Computed values

Task: estimate the LDA result for a 2D slab of AsSSbTe₂ (remark: doubtful).
Answer: ionization potential 5.90 eV

Q: What does PBE0@PBE give for a 2D slab of ordered PdTe₀.₅Se₀.₅S (in-plane εxx = εyy = +1%) (remark: doubtful)?
A: The ionization potential is 6.32 eV.

Task: estimate the HSE06 result for a 2D slab of Al₂H₈Mg (in-plane εxx = εyy = +0.5%).
Answer: ionization potential 8.69 eV

Task: estimate the PBE0@PBE result for a 2D slab of S₂Zr.
Answer: ionization potential 7.26 eV

Task: estimate the SCAN result for a sheet of WAsBr (remark: doubtful).
Answer: ionization potential 6.10 eV

Q: What does PBE give for a 2D slab of HfS₄Se₂Sn₂ (in-plane εxx = εyy = +2.4%) (remark: doubtful)?
A: The ionization potential is 6.53 eV.

Task: estimate the MS2 result for a sheet of InS (-1.5% biaxial strain in its plane).
Answer: ionization potential 6.69 eV

Task: estimate the PBEsol result for a 2D slab of ordered W₀.₅Mo₀.₅S₁.₅Se₀.₅ (remark: doubtful).
Answer: ionization potential 5.91 eV

Task: estimate the PBE result for a 2D slab of ordered TiS₁.₅Se₀.₅ (with the lattice vectors of Hf₂S₃Se).
Answer: ionization potential 6.10 eV

Task: estimate the PBE result for a 2D slab of As₄Br₃P₃ (+1.2% uniaxial strain along the shortest lattice vector) (remark: doubtful).
Answer: ionization potential 5.40 eV

Task: estimate the RPBE+D3 result for a 2D slab of AlBN₂.
Answer: ionization potential 5.19 eV

Q: What does MS2 give for a 2D slab of InSe (in-plane εxx = εyy = +1.5%)?
A: The ionization potential is 6.09 eV.

Task: estimate the HSE06 result for a 2D slab of SeTeW (in-plane εxx = εyy = +0.5%) (remark: doubtful).
Answer: ionization potential 5.64 eV

Task: estimate the SCAN result for a 2D slab of ordered W₀.₅Mo₀.₅Se₂.
Answer: ionization potential 5.37 eV

Q: What does HSE06@PBE give for a 2D slab of ordered W₀.₅Mo₀.₅S₂?
A: The ionization potential is 6.02 eV.

Task: estimate the PBEsol result for a sheet of MoTe2.
Answer: ionization potential 4.89 eV

Q: What does HSE06@PBE give for a sheet of Sn2SO (remark: doubtful)?
A: The ionization potential is 5.39 eV.

Task: estimate the PBEsol result for a 2D slab of ordered Sn₀.₅Ge₀.₅Te (remark: doubtful).
Answer: ionization potential 3.96 eV

Task: estimate the PBE result for a 2D slab of Te₂W (in-plane εxx = εyy = -0.8%).
Answer: ionization potential 4.67 eV

Task: estimate the HSEsol result for a 2D slab of HfIN.
Answer: ionization potential 5.60 eV

Task: estimate the LDA result for a sheet of LiBiBr4.
Answer: ionization potential 7.42 eV

Task: estimate the PBE result for a sheet of NbSeSI2.
Answer: ionization potential 5.13 eV

Task: estimate the HSE06@PBE result for a 2D slab of ordered MoS₁.₅Se₀.₅ (in-plane εxx = εyy = +1.2%) (remark: doubtful).
Answer: ionization potential 6.07 eV

Task: estimate the PBE result for a 2D slab of MoSTe (in-plane εxx = εyy = -1%) (remark: doubtful).
Answer: ionization potential 4.43 eV